{"formula": "gaseous IrMeCl3⁻", "case": "singlet, anion of: trichloro(methyl)iridium", "xc": "ωB97X-D3(BJ)", "remark": "a ground state's spin is unsure", "θ_max(Cl–Ir–Cl) [deg]": 168}